DFT results

1. Mg2ScPd(110) (F-43m, cubic), 9.4 Å thick film: GGA-PBEsol N(E) within ~0.2 eV of E_F 0.827 states/eV per atom
2. LiRuO3 (R3c), (11-20) surface, 10.0 Å film: GGA-PBEsol N(E) within ~0.2 eV of E_F 0.507 states/eV per atom
3. Ti4WCo3 (P4/mmm, tetragonal): GGA-PBEsol N(E) within ~0.2 eV of E_F 0.961 states/eV per atom, G_H 57.44 GPa, Young's modulus (Voigt–Reuss–Hill average) 156.9 GPa, elastic stiffness c11 258.3 GPa, elastic stiffness c12 200.0 GPa, elastic stiffness c13 130.8 GPa
4. ScAuZnAl, (110) film, around 9 angstroms thick, outermost zinc swapped out for lithium: r²SCAN N(E) within ~0.2 eV of E_F 0.526 states/eV per atom
5. ScVFe2(110) (P4/mmm, tetragonal), 10.3 Å thick film: r²SCAN+rVV10 (remark: doubtful: a missing or small moment may come from starting with too little spin, or none) N(E) within ~0.2 eV of E_F 0.714 states/eV per atom
6. Co3Pt2NiSi3(11-20) (P3m1, trigonal), 3.8 Å thick film: r²SCAN N(E) within ~0.2 eV of E_F 0.357 states/eV per atom, spin polarisation of the electronic states near the Fermi level 6.74 %, maximum site-projected spin moment 1.800 μ_B
7. TaMo(100) (C2/m, monoclinic), 7.9 Å thick film: LDA (remark: doubtful) N(E) within ~0.2 eV of E_F 0.758 states/eV per atom
8. Pt3Ni4(010) (Immm, orthorhombic), 8.9 Å thick film: WC N(E) within ~0.2 eV of E_F 1.570 states/eV per atom, spin polarisation of the electronic states near the Fermi level -62.63 %, maximum site-projected spin moment 0.826 μ_B
9. RhPd5 (Cmmm): WC N(E) within ~0.2 eV of E_F 2.082 states/eV per atom
10. Ti3Mo2 (R-3m): rVV10 N(E) within ~0.2 eV of E_F 1.297 states/eV per atom
11. V2Pd2C(10-11) (R-3m, rhombohedral), 9.8 Å thick film: HSE N(E) within ~0.2 eV of E_F 0.560 states/eV per atom
12. alpha-UB2C(001), 12.2 Å thick film: rVV10+SOC N(E) within ~0.2 eV of E_F 1.449 states/eV per atom